NMe3 adsorbed on diamond(100)-(2×1), with one H on each dimer atom, 0.99 intact molecules per nm²
functional: rev-vdW-DF2//r2SCAN+rVV10
remark: not checked against measurements
adsorption energy (negative if bound): -0.33 eV

SiH3(NMe2) adsorbed on amorphous SiO2 with 4.1 OH per nm², 0.69 intact molecules per nm²
functional: CCSD(T)-corrected RPA+rSE//r2SCAN+rVV10
remark: not checked against measurements; one small patch, and a learned potential made the glass; the surface is metastable, as it has a lower form
adsorption energy (negative if bound): -0.75 eV